With PBE0-D3(BJ)//ωB97X-D3(BJ), we obtain for the gas-phase ion-pair formation e⁻ + HfEt → Hf⁺ + C2H5⁻ + e⁻ (remark: not checked against measurements; an atom's spin-orbit lowering may be too small) an Eth (thermochemical, 0 K) of 9.66 eV. Calculations on the gas-phase dissociative electron attachment e⁻ + Ta(O)H(OiPr)2 → Ta(O)H(OiPr) + OiPr⁻ with r2SCAN-D4//ωB97X-D3(BJ) (remark: not checked against measurements) yield an Eth (thermochemical, 0 K) of 3.63 eV. Calculations on the gas-phase dissociative ionization e⁻ + Sc(SiMe3)Cl2 → ScCl2 + SiMe3⁺ + 2 e⁻ with PBE0-D3(BJ)//ωB97X-D3(BJ) (remark: not checked against measurements) yield an Eth (thermochemical, 0 K) of 8.54 eV. Calculations on the gas-phase dissociative electron attachment e⁻ + HfCl2(OH) → HfCl(OH) + Cl⁻ with PBE0-D3(BJ)//ωB97X-D3(BJ) (remark: not checked against measurements; the spin-orbit correction may lower a closed shell slightly too much) yield an Eth (thermochemical, 0 K) of 1.79 eV. Calculations on the gas-phase ion-pair formation e⁻ + AlBr3(NHMe2) → AlBr2(NHMe2)⁺ + Br⁻ + e⁻ with CCSD(T)//ωB97X-D3(BJ) (remark: not checked against measurements) yield an Eth (thermochemical, 0 K) of 7.16 eV. With B2GP-PLYP-D3(BJ)//ωB97X-D3(BJ), we obtain for dissociative electron attachment to gas-phase SiH3(SH) forming SH⁻ and SiH3 (remark: not checked against measurements) an Eth (thermochemical, 0 K) of 1.48 eV. Calculations on the gas-phase dissociative ionization e⁻ + GeH3(SiMe3) → GeH3 + SiMe3⁺ + 2 e⁻ with r2SCAN-D4//ωB97X-D3(BJ) (remark: not checked against measurements) yield an Eth (thermochemical, 0 K) of 9.35 eV. With r2SCAN-D4//ωB97X-D3(BJ), we obtain for dissociative electron ionisation of an isolated SnHCl molecule giving neutral SnCl, H⁺ and 2 outgoing electrons (remark: not checked against measurements) an Eth (thermochemical, 0 K) of 16.06 eV. Calculations on the gas-phase dissociative ionization e⁻ + RuCpEt(CO) → RuEt(CO) + Cp⁺ + 2 e⁻ with PBE0-D3(BJ)//ωB97X-D3(BJ) (remark: not checked against measurements) yield an Eth (thermochemical, 0 K) of 12.25 eV. Calculations on the gas-phase dissociative electron attachment e⁻ + BMe(NH3) → B(NH3)⁻ (as loosely held pieces) + CH3 with ωB97M-V//ωB97X-D3(BJ) (remark: not checked against measurements) yield an Eth (thermochemical, 0 K) of 0.06 eV. Calculations on the gas-phase dissociative ionization e⁻ + HNsBu2 → CH3CHNHCH(CH3)CH2CH3⁺ + C2H5 + 2 e⁻ (parent molecule: di-sec-butylamine) with B2GP-PLYP-D3(BJ)//ωB97X-D3(BJ) (remark: this method's mean absolute error is over its lab check's limit) yield an Eth (thermochemical, 0 K) of 8.25 eV. Calculations on dissociative electron ionisation of an isolated CH2ClI molecule giving neutral CH2Cl, I⁺ and 2 outgoing electrons with r2SCAN-D4//ωB97X-D3(BJ) yield an Eth (thermochemical, 0 K) of 12.32 eV. With B2GP-PLYP-D3(BJ)//ωB97X-D3(BJ), we obtain for electron-impact ion-pair formation from gas-phase SnHBr3 giving SnHBr2⁺ and Br⁻ (remark: not checked against measurements) an Eth (thermochemical, 0 K) of 7.84 eV. With PBE0-D3(BJ)//ωB97X-D3(BJ), we obtain for the reaction CrOF4(g) + e⁻ → CrOF3⁺(g) + F(g) + 2e⁻ (remark: not checked against measurements) an Eth (thermochemical, 0 K) of 12.90 eV. Calculations on electron-impact dissociative attachment of GeCl2(OH)2 gas forming GeCl(OH)2 and Cl⁻ with B2GP-PLYP-D3(BJ)//ωB97X-D3(BJ) (remark: not checked against measurements) yield an Eth (thermochemical, 0 K) of 0.45 eV. With r2SCAN-D4//ωB97X-D3(BJ), we obtain for the gas-phase dissociative electron attachment e⁻ + SiCl2(NMe3) → SiCl(NMe3)⁻ (as loosely held pieces) + Cl (remark: not checked against measurements) an Eth (thermochemical, 0 K) of 4.04 eV. With PBE0-D3(BJ)//ωB97X-D3(BJ), we obtain for the gas-phase dissociative electron attachment e⁻ + ScH2(OH) → ScH2⁻ + OH (remark: not checked against measurements) an Eth (thermochemical, 0 K) of 4.66 eV. Calculations on the gas-phase dissociative ionization e⁻ + B(CH2SiMe3)Cl2 → B(CH2SiMe3)Cl⁺ + Cl + 2 e⁻ with PBE0-D3(BJ)//ωB97X-D3(BJ) (remark: not checked against measurements) yield an Eth (thermochemical, 0 K) of 11.25 eV. Calculations on the gas-phase dissociative ionization e⁻ + RuEt(CO)2 → RuEt(CO)⁺ (rearranged) + CO + 2 e⁻ with ωB97M-V//ωB97X-D3(BJ) (remark: not checked against measurements; a ground state's spin is unsure) yield an Eth (thermochemical, 0 K) of 8.67 eV. With ωB97M-V//ωB97X-D3(BJ), we obtain for the gas-phase dissociative electron attachment e⁻ + In(dmae) → In⁻ + dmae (dmae: 2-dimethylaminoethoxo) (remark: not checked against measurements; an atom's spin-orbit lowering may be too small) an Eth (thermochemical, 0 K) of 3.55 eV. With B2GP-PLYP-D3(BJ)//ωB97X-D3(BJ), we obtain for the gas-phase dissociative electron attachment e⁻ + AlMe2(OSiMe3) → AlMe2⁻ + OSiMe3 (remark: not checked against measurements) an Eth (thermochemical, 0 K) of 5.14 eV. Calculations on the gas-phase dissociative electron attachment e⁻ + EtNH2 → CH3CHNH2 + H⁻ (parent molecule: ethylamine) with r2SCAN-D4//ωB97X-D3(BJ) (remark: not checked against measurements) yield an Eth (thermochemical, 0 K) of 2.95 eV. With B2GP-PLYP-D3(BJ)//ωB97X-D3(BJ), we obtain for the electron-induced cleavage of a free RuCl2(NH2) molecule into neutral RuCl2, the NH2⁺ fragment ion and 2 outgoing electrons (remark: not checked against measurements) an Eth (thermochemical, 0 K) of 13.39 eV. Calculations on the gas-phase ion-pair formation e⁻ + Si(nPr)(OMe) → Si(nPr)⁺ + OCH3⁻ + e⁻ with B2GP-PLYP-D3(BJ)//ωB97X-D3(BJ) (remark: not checked against measurements) yield an Eth (thermochemical, 0 K) of 9.83 eV.